DFT results

Q: What does one-shot HSE06 on r²SCAN+rVV10 orbitals and geometries give for a free-standing (110) film of 6 cation layers cut from tetragonal (P42/nmc) ZrO2 (indexed on a 3.6 × 3.6 × 5.2 Å cell, with 1 HF taken up on each face per 26 Å² cell) (remark: not checked against measurements; it may have no barrier to the lower form; sensitive to the arrangement of H; only metastable; the k-mesh can miss a band edge)?
A: The VBM depth below the mean vacuum level of the two faces is 8.51 eV, the average electron affinity (EA) of the top and bottom surfaces is 2.91 eV and the computed bandgap energy (counting any surface states) is 5.61 eV.

Task: estimate the r²SCAN+rVV10 result for an unsupported 6-cation-layer HfO₂ (010) slab cleaved from the centrosymmetric orthorhombic Pbcn phase (indices defined for lattice constants 4.9, 5.7, 5.2 Å, nothing adsorbed) (remark: not checked against measurements; the k-mesh can miss a band edge).
Answer: VBM depth below the mean vacuum level of the two faces 7.31 eV, average electron affinity (EA) of the top and bottom surfaces 2.65 eV and computed bandgap energy (counting any surface states) 4.66 eV

Q: What does r²SCAN+rVV10 give for a freestanding Hf₀.₅Zr₀.₅O₂ membrane with (100) faces and 6 cation layers, derived from the polar oIII polymorph (Pca2_1) (-1.5% in-plane biaxial strain, no adsorbates, polar axis along [001], Hf and Zr on alternating planes) (remark: the same calculation in HSE06 missed its lab check; the k-mesh can miss a band edge)?
A: The IP (bulk VBM, P⁺ surface) is 7.89 eV and the ionization energy (IE) from the bulk VBM at the face with negative polarization charge is 8.09 eV.